Calculated properties

Compound & Space group & System & Theory & Remark & Surface energy [J/m²] \\
\hline
AlIn$_5$As$_6$ & P31m, #157 & (10$\bar{1}$0) slab, film 12.7 angstroms in thickness & PBEsol & - & 0.5 \\
ZrScGe$_4$ & Amm2, #38 & (0 1 0) slab, film 7.6 angstroms in thickness & mBEEF & doubtful: it includes the strain energy of another functional's geometry & 1.6 \\
NaCu4S4 & P-3m1 & (11-20) surface, 7.5 Å film & r2SCAN & - & 0.5 \\
Rh$_2$KAs$_2$ & I4/mmm, #139 & (1 0 0) slab, film 7.9 angstroms in thickness & HSE06 & doubtful: it includes the strain energy of another functional's geometry & 1.0 \\
InPt$_2$Y & P2$_1$/m, #11 & (0 1 0) slab, film 6.5 angstroms in thickness & r2SCAN+SOC & doubtful: it includes the strain energy of another functional's geometry & 1.4 \\
AlAg$_6$ & C2/m, #12 & (0 0 1) slab, film 6.3 angstroms in thickness & r2SCAN & - & 1.1 \\
VTi$_2$Si$_2$Ge & Cmmm, #65 & (1 0 0) slab, film 10.6 angstroms in thickness & PBEsol & - & 1.7 \\
In$_3$AuZr$_4$ & P4/mmm, #123 & (1 1 0) slab, film 8.8 angstroms in thickness & r2SCAN & - & 1.4 \\
NbRhCoGa & F-43m & (110) surface, 6.4 Å film & PBEsol & - & 1.9 \\
Cs2VF4 & I4/mmm & (001) surface, 21.9 Å film & vdW-DF2 & not the ground state; doubtful: it includes the strain energy of another functional's geometry & 0.2 \\
Pd$_2$HfP$_2$ & P$\bar{3}$m1, #164 & (11$\bar{2}$0) slab, film 5.8 angstroms in thickness & PBEsol & - & 1.4 \\
ZnYMgCa & P4mm, #99 & (1 1 0) slab, film 10.1 angstroms in thickness & HSE12s & doubtful: it includes the strain energy of another functional's geometry & 0.8 \\
CoOsBaO$_6$ & P312, #149 & (11$\bar{2}$0) slab, film 7.6 angstroms in thickness & r2SCAN & - & 0.8 \\
alpha-UB$_2$C & - & (0 0 1) slab, film 12.2 angstroms in thickness & r2SCAN+D4 & - & 3.4 \\
orthorhombic EuF$_3$ & - & (0 1 0) slab, film 10.5 angstroms in thickness & r2SCAN & - & 0.6 \\
Al$_2$In$_2$P$_3$As & P3m1, #156 & (11$\bar{2}$0) slab, film 4.0 angstroms in thickness & r2SCAN & - & 0.6 \\
Ni$_2$PtCo$_2$ & C2/m, #12 & (0 0 1) slab, film 12.1 angstroms in thickness & HSEsol & doubtful: it includes the strain energy of another functional's geometry & 2.0 \\
CuNb$_2$ & I4/mcm, #140 & (1 0 1) slab, film 3.8 angstroms in thickness & HSE06 & doubtful: it includes the strain energy of another functional's geometry & 2.1 \\
TiSiNbGe3 & C2 & (100) surface, 6.4 Å film & r2SCAN & - & 1.7 \\
InBiO$_3$ & Pna2$_1$, #33 & (0 1 0) slab, film 5.6 angstroms in thickness & r2SCAN+D3(BJ) & - & 0.9 \\
ordered Cd$_{0.6}$Hg$_{0.4}$Se & R3m, #160 & (11$\bar{2}$0) slab, film 6.5 angstroms in thickness & PET-OMat-S (machine-learned potential) & - & 0.2 \\
Al$_3$Fe & P4$_2$/mnm, #136 & (0 0 1) slab, film 9.4 angstroms in thickness & WC & doubtful: it includes the strain energy of another functional's geometry & 2.3 \\
MoGeSi & P4/nmm & (100) surface, 6.8 Å film & PET-OMat-S (machine-learned potential) & - & 1.8 \\
Cu$_5$Au$_6$Ni & Immm, #71 & (0 0 1) slab, film 17.9 angstroms in thickness & PET-OMat-S (machine-learned potential) & - & 1.1 \\
HfRhAs & P-62m & (10-10) surface, 5.7 Å film & r2SCAN+D3(BJ)-ATM & - & 2.2 \\
Ga$_3$In$_2$As$_4$Sb & I$\bar{4}$m2, #119 & (1 0 0) slab, film 8.4 angstroms in thickness & LDA & doubtful: it includes the strain energy of another functional's geometry & 0.6 \\
Hf3Ti2TaN6 & C2/m & (010) surface, 9.3 Å film & PBEsol & - & 2.7 \\
PdHfSb & Pnma, #62 & (0 1 0) slab, film 4.4 angstroms in thickness & PET-MAD-S 1.6 (machine-learned potential) & - & 1.0 \\
Sn$_4$CdSe$_5$ & I4/m, #87 & (1 0 0) slab, film 4.7 angstroms in thickness & WC & doubtful: it includes the strain energy of another functional's geometry & 0.5 \\
Ni$_2$RhSc$_3$ & P4/mmm, #123 & (1 1 0) slab, film 8.9 angstroms in thickness & HSE06 & doubtful: it includes the strain energy of another functional's geometry & 1.5 \\
Al$_6$NiRu$_3$ & Amm2, #38 & (0 1 0) slab, film 6.5 angstroms in thickness & HSE06 & doubtful: it includes the strain energy of another functional's geometry & 2.0 \\
Sn$_2$Ni$_2$Sr$_2$N & C2/m, #12 & (0 1 0) slab, film 6.2 angstroms in thickness & HSE06 & doubtful: it includes the strain energy of another functional's geometry & 1.0 \\